Calculated properties

double perovskite barium zinc tungstate, uniaxially strained by -2.4% along [110] | WC (remark: doubtful) | hole mass (harmonic mean over directions): 0.801 m_e